{"formula": "BiInO4", "sg": "P2/c", "xc": "r2SCAN", "computed VBM–CBM gap [eV]": 0.23}